First-principles data

At the optB86b-vdW level, cubic VFeIrGe (space group F-43m, #216) (remark: not the ground state) shows a total magnetic moment per atom of 0.5 μB per atom. At the DFT-PBEsol level, tetragonal Zn2Mn2AsSb (space group P4mm, #99) shows a total magnetic moment per atom of 0.0 μB per atom. At the DFT-PBE level, tetragonal Eu2STe (space group P4/mmm, #123) (+2% axial strain along [001] at fixed cross-section) shows a total magnetic moment per atom of 3.5 μB per atom. In the lab, NiPt (disordered, Fm-3m) shows a saturation moment per atom of 0.25 μB (disordered, vibrating sample magnetometer). According to DFT-PBE, hexagonal NiPt (space group P-6m2, #187) has a total magnetic moment per atom of 0.5 μB per atom. At the DFT-PBE level, tetragonal manganese monosulfide (MnS) (space group I-4m2, #119) ((001)-plane biaxial strain: -2.25%, cell clamped out of plane) shows a total magnetic moment per atom of 0.0 μB per atom. At the DFT-PBE level, Fe5Co2PtNi2 (space group P4/mmm) (at 6 GPa) shows a total magnetic moment per atom of 1.9 μB per atom. According to DFT-PBEsol, orthorhombic CoVAs2 (space group Pmn21, #31) has a total magnetic moment per atom of 0.4 μB per atom. At the PBE+U level, orthorhombic lanthanum chromium oxide (LaCrO3) (space group Pnma, #62) shows a total magnetic moment per atom of 0.0 μB per atom. At the DFT (LDA) level, cubic manganese nickel nitride (Mn3NiN) (space group Pm-3m, #221) (uniaxially strained by +1.5% along [001]) shows a total magnetic moment per atom of 1.1 μB per atom. At the DFT (LDA) level, rhombohedral V2Te3 (space group R-3, #148) (-1% biaxial strain parallel to (0001)) shows a total magnetic moment per atom of 0.7 μB per atom. According to DFT-r2SCAN, Co2CuAl3 (space group C2/m) has a total magnetic moment per atom of 0.4 μB per atom. According to DFT (LDA), tetragonal RbMnBi (space group P4/nmm, #129) has a total magnetic moment per atom of 0.0 μB per atom. According to rev-vdW-DF2, monoclinic MnSb2S4 (space group C2/m) (-0.75% biaxial strain in the (001) plane) has a total magnetic moment per atom of 0.7 μB per atom. When BiFeO3 (perovskite) is measured, the saturation moment per atom is 0.01 μB (in a saturating field, 5 K, weak ferromagnetism of canted antiferromagnet, epitaxial film, SQUID magnetometry). At the DFT-r2SCAN level, BiFeO3 (space group R3c) (remark: not the ground state) shows a total magnetic moment per atom of 0.9 μB per atom. At the PW91 level, orthorhombic VGeSn (space group Fdd2, #43) shows a total magnetic moment per atom of 0.2 μB per atom. According to vdW-DF-cx, tetragonal La2MnAlO6 (space group P4/mmm, #123) (at 12 gigapascals) (remark: doubtful) has a total magnetic moment per atom of 0.3 μB per atom.